Calculated properties

compound, space group, system, expt., method, result
Ba2MnO4, I4/mmm, (001) surface, -, r2SCAN, IP 3.0 eV
TlNi₆Pr₁₂, #204, "(310) surface plane, no spin", -, r2SCAN, surface formation energy 1.0 J/m2
GaCd₂AgTe₄, #121, -, -, HSE06, computed smallest direct gap 1.41 eV
cubic perovskite strontium metasilicate, -, -, SrSiO3 (C2/c): formation enthalpy = -1633.9 kJ/mol (298 K), r2SCAN, formation energy per atom -3.0 eV atom⁻¹
NbSiO₄, #141, (100) surface plane, -, r2SCAN, surface formation energy 0.8 J/m2
Li4Ge3, C2/m, -, -, r2SCAN, formation energy per atom -0.3 eV atom⁻¹
Ra₈Sb₄O₁₇, #8, -, -, r2SCAN, formation energy per atom -2.3 eV atom⁻¹
Sc₂Sr₃Li₂O₅S₂, #139, -, -, r2SCAN, volumetric mass density 3.86 g cm⁻³; energy relative to competing phases 58 meV per atom; E_coh 5.55 eV atom⁻¹